First-principles data

crystal  symmetry  case  method  remark  result
rock-salt lanthanum phosphide  -  +1.5% biaxial strain parallel to (001)  PBE+D3(BJ)  without LO-TO splitting  top zone-centre optical mode 196 cm^-1
rhombohedral SnGe2Si2  R3m  -  PET-OMAD-S (machine-learned potential)  -  ΔEf 0.07 eV/atom